Calculated properties

WTiSiC₃ (space group P3m1, trigonal), (11-20) surface, 6.3 Å thick by r²SCAN → mean distance to the nearest neighbour 1.904 Å, distance between the film's outermost nuclei 4.899 Å, shortest distance between two atoms 1.777 Å
Bi2SbGaTe6 (space group Pm), sheet, 2 layers by HSE06 → calculated smallest direct gap 0.645 eV
Al₂MnWO₈ (space group Cmmm, orthorhombic), neutral O vacancy (VO) (next to 1 Al, 1 Mn and 1 W), pure-element reservoirs, 48-atom supercell by r²SCAN+rVV10 → formation energy 3.5 eV
RbBeCl₃ (space group C2/m, monoclinic), Cl-site Br (BrCl) (4-fold site), 1 out of 18 by r²SCAN → substitution energy 0.5 eV